Fe3Pt5 (space group Cmmm, No. 65) was studied in r2SCAN + SOC, where its magnetic anisotropy energy density equals 1.06 MJ/m³ and its magnetocrystalline anisotropy energy equals 0.25 meV per magnetic atom.